Computed values

Pb2ZnS2Se (space group Cmc21), -1.5% biaxial strain in the (001) plane by DFT-PBEsol => electron effective mass 0.36 m_0